According to r2SCAN+SOC, Ir1 Pt1 Sn4 in P4/mmm (biaxially strained by +0.8% in the (001) plane) has an energy relative to the unstrained cell of 0.971 meV/atom and a mean in-plane stress, positive in tension of 1.096 GPa.
According to Tersoff (force field), wurtzite GaN in P63mc (+2.25% shear strain between [11-20] and [1-100]) has an energy relative to the unstrained cell of 1.682 meV/atom and a shear stress of 2.140 GPa.
At the r2SCAN+SOC level, C54 RuAl2 (biaxially strained by +0.5% in the (100) plane) shows an energy relative to the unstrained cell of 0.877 meV/atom and a mean in-plane stress, positive in tension of 2.024 GPa.
At the r2SCAN meta-GGA level, rock-salt SrSe in Fm-3m (-3.6% biaxial strain in the (001) plane, other dimensions held) shows an energy relative to the unstrained cell of 35.03 meV/atom and a mean in-plane stress, positive in tension of -5.482 GPa.
According to SevenNet-l3i5 (machine-learned potential), zinc-blende SiGe in F-43m (+2.25% uniaxial strain along [110]) has an energy relative to the unstrained cell of 3.560 meV/atom and a uniaxial stress, positive in tension of 2.305 GPa.
According to DFT (PBEsol), Ga2 Ge1 Te1 in I-42d (biaxially strained by +2% in the (001) plane) has an energy relative to the unstrained cell of 5.230 meV/atom and a mean in-plane stress, positive in tension of 1.550 GPa.
At the r2SCAN meta-GGA level, C1 Pb1 Si4 in Imm2 (uniaxial ε_[010] = -3.6%, ε_⊥ = 0) (remark: doubtful) shows an energy relative to the unstrained cell of 14.42 meV/atom.
According to CHGNet 0.3.0 (machine-learned potential), Al1 In2 P3 in P-3m1 (biaxially strained by -3% in the (0001) plane) has an energy relative to the unstrained cell of 9.672 meV/atom and a mean in-plane stress, positive in tension of -2.570 GPa.
According to DFT (PBEsol), Al4 As4 Cd1 S1 in R3m (under biaxial strain of +1.5% in the (0001) plane, other dimensions fixed) has an energy relative to the unstrained cell of 5.102 meV/atom and a mean in-plane stress, positive in tension of 2.360 GPa.
At the SCAN level, As1 Ru1 Ta1 in F-43m (biaxially strained by -1.5% in the (111) plane) shows an energy relative to the unstrained cell of 7.189 meV/atom and a mean in-plane stress, positive in tension of -5.195 GPa.
According to PET-OMAD-S (machine-learned potential), NbCo2Cu in Fm-3m (-0.75% biaxial strain in the (001) plane) has an energy relative to the unstrained cell of -0.169 meV/atom and a mean in-plane stress, positive in tension of 0.365 GPa.
At the PET-MAD-S 1.6 (machine-learned potential) level, Ba2LaNbO6 in C2/m (-2% uniaxial strain along [100]) shows an energy relative to the unstrained cell of 3.020 meV/atom and a uniaxial stress, positive in tension of -3.014 GPa.
According to DFT (PBEsol), lithium zinc nitride in F-43m ([111] axis strained uniaxially by +0.5%) has an energy relative to the unstrained cell of 0.107 meV/atom and a uniaxial stress, positive in tension of 0.937 GPa.
At the PET-OMat-S (machine-learned potential) level, Pd1 Ta1 in P4/nmm (under biaxial strain of +3% in the (001) plane, other dimensions fixed) shows an energy relative to the unstrained cell of 38.19 meV/atom and a mean in-plane stress, positive in tension of 11.52 GPa.
According to PET-OMAD-S+D3(BJ) (machine-learned potential), InPS3Se in P1 (+1.5% uniaxial strain along [001]) has an energy relative to the unstrained cell of 0.617 meV/atom and a uniaxial stress, positive in tension of 0.579 GPa.
According to DFT (PBEsol), Ca1 Cd2 Cs2 S4 in C2/m ([100] axis strained uniaxially by +1.2%) has an energy relative to the unstrained cell of 0.499 meV/atom and a uniaxial stress, positive in tension of 0.471 GPa.